[r²SCAN] YPtSi2 [Immm]: bulk modulus = 139 GPa
[r²SCAN] LaMn2GeN [Cmcm]: bulk modulus = 96 GPa
[r²SCAN] SnPtS [Pca2_1]: bulk modulus = 126 GPa
[r²SCAN] ZnAgPtPd [P4mm]: bulk modulus = 162 GPa
[r2SCAN+rVV10] In3AgSb2Te2 [P-4m2]: bulk modulus = 45 GPa
[r²SCAN] Sn2Sr3 [P4_32_12]: bulk modulus = 32 GPa
[r2SCAN+rVV10] C14H26N2O8 [C2]: bulk modulus = 21 GPa
[r²SCAN] Au2Mg3Ba2 [C2/m]: bulk modulus = 34 GPa